* Al (fcc) sigma-3 (112)[11̄0] symmetric tilt grain boundary containing Zr, areal solute density 1/0.78 nm⁻²: PBEsol (remark: the same calculation in r2SCAN missed its lab check; may depend on the cell's size) lowest segregation energy, referenced to a substitutional site in bulk Al (negative values favour segregation) -0.48 eV